Calculated properties

Task: estimate the harmonic transition-state theory on r²SCAN+rVV10//rev-vdW-DF2 result for the reaction IrO(MeCp)* → Ir(MeCp)* + O* on Ir(100) (remark: the same calculation in rev-vdW-DF2 missed its lab check on barriers; an adsorbate's ring lies on the surface, and has nearly left its metal).
Answer: log10 of the forward rate coefficient in s⁻¹ at 200 °C 6.9, log10 of the forward rate coefficient in s⁻¹ at 300 °C 7.9 and log10 of the forward rate coefficient in s⁻¹ at 400 °C 8.6